melt-quenched amorphous InGaZnO$_{4}$ (quench rate 3 K/ps), Ga atom (bonded to 4 O at 1.83 to 1.88 Å) (the higher in coupling of 2 such), undefected host, quenched structure no. 7 / r2SCAN with semicore states (remark: such values missed their lab check; a learned potential made the glass) / NQCC C_Q for Ga-71: 20.0 MHz